Calculated properties

Task: estimate the GAM result for a (100)-oriented Sb₆S₂Te₇ surface (space group C2/m, no. 12) (8.3 Å thick layer).
Answer: EA 3.89 eV

Q: What does HSE03 give for TiWPt₂Al₄ (space group Pmm2, no. 25)?
A: The density of states within about 0.4 eV of the Fermi energy is 0.409 states/eV per atom.

Q: What does HISS give for In substituting for Au (next to 6 Au and 6 Pd) in Pd2Au7 (space group P-31m) (1 in 21) (remark: doubtful)?
A: The density of states within about 0.4 eV of the Fermi energy is 0.226 states/eV per atom.

Q: What does r2SCAN give for a (101)-oriented Sr₂Pd surface (space group I4/mcm, no. 140) (10.1 Å thick layer)?
A: The work function φ is 2.58 eV.